First-principles data

V5NiRu6 in #71 | r2SCAN meta-GGA | elastic constant (C11): 404 GPa | elastic constant (C12): 225 GPa | elastic constant (C13): 157 GPa | elastic constant (C22): 307 GPa | elastic constant (C23): 205 GPa | elastic constant (C33): 397 GPa